Formula  System  Method  Remark  C_Q(⁷¹Ga) [MHz]
amorphous InGaZnO4 (cooled at 270 K/ps)  Ga atom (bonded to 4 O; 3.11 Å from the defect) at an O vacancy holding one H (charge +1; as H on metal; the missing O was bonded to 1 In and 2 Zn; nearest metals Zn at 1.8 Å, In at 2.2 Å, Zn at 2.3 Å, In at 2.8 Å and Ga at 3.1 Å)  HSE06 on r²SCAN geometries  such values missed their lab check; a learned potential made the glass; includes a lasting rearrangement of the glass  -21.2